First-principles data

Task: estimate the LAK result for VTaNb2N4 (P-6m2) (P-6m2 order with 9% unlike pairs) (remark: doubtful: it includes the strain energy of another functional's geometry).
Answer: energy relative to the P3m1 order with 9% unlike pairs 0.087 meV/atom